{"compound": "Zr3S4Te2", "space_group": "P3m1", "system": "neutral S vacancy (site 2 of 4), 36-atom cell, from the pure elements", "method": "rVV10", "formation energy [eV]": 4.09}
{"compound": "VCo4Ga3", "system": "(100) film, about 8 Å thick ({110} on the underlying cubic axes), with Ir for the outermost Co", "method": "GGA-PBEsol", "workfunction [eV]": 4.76}
{"compound": "HfSeHBr", "system": "neutral Se vacancy in a sheet, 36-atom cell", "method": "HISS", "calculated maximum bandgap in the neighbourhood of the Fermi energy [eV]": 1.766, "calculated HOMO-LUMO gap [eV]": 1.766}
{"compound": "Bi2Te3-type diindium tritelluride", "space_group": "R-3m", "system": "Sn_{In} defect, substitution level 1/14", "method": "r2SCAN meta-GGA", "remark": "doubtful: it includes the strain energy of another functional's geometry", "substitution energy E_sub [eV]": 0.21}
{"compound": "Ga5PdLa", "space_group": "P4/mmm", "method": "HSE06 hybrid DFT", "electronic density of states near the Fermi level (within about 0.4 eV) [states/eV per atom]": 0.352}
{"compound": "indium(II) telluride", "space_group": "I4/mcm", "system": "Gd_{In} defect (4-fold site), substitution level 1/16", "method": "r2SCAN meta-GGA", "net magnetic moment of the simulation cell (spin only) [μB]": 7, "maximum spin magnetic moment on a single atom [μB]": 7.089}
{"compound": "Be2SrPAs", "space_group": "I4mm", "system": "(100) surface plane, slab thickness = 5.6 Å", "method": "HSE06 hybrid DFT", "remark": "doubtful: the cells may differ in a second way, such as a distortion that only some of them made, so their differences needn't come from the stated change", "IP [eV]": 4.07}
{"compound": "CoGdC", "space_group": "P42/mmc", "system": "Y_{Gd} defect, 25% Y substitution", "method": "PBEsol+DMFT", "largest screened d-shell local moment in the paramagnetic phase [μB]": 0.605, "largest unscreened (instantaneous) d-shell local moment [μB]": 1.523}